Calculated properties

## (112̄0)-oriented Ag₂In surface [R3m, #160], 4.5 Å film
LDA results
surface energy σ: 0.99 J/m²